{"formula": "Ge1 Hg2 Te4", "sg": "I4̄, no. 82", "xc": "DFT (PBEsol)", "calculated energy gap between occupied and unoccupied states [eV]": 0.018}